Computed values

| formula | space group | case | functional | shortest Co–Sb bond length, q = +2 [angstrom] | shortest Co–Al bond length, q = +1 [angstrom] |
|---|---|---|---|---|---|
| ordered Ga<sub>0.5</sub>Al<sub>0.5</sub>Sb | No. 115 | interstitial Co atom (Co<sub>i</sub>), alloy with an ordered atomic arrangement | DD-RSH-CAM | 2.73 | 2.63 |